Calculated properties

crystal & case & method & remark & ΔE vs. 0.75 rocksalt MgO + 0.25 wurtzite ZnO [meV per formula unit] \\
\hline
rocksalt MgO with 4 Mg replaced by Zn in a supercell of 16 formula units & one quasi-random cell, stress-free & LDA & not checked against measurements & 45.3 \\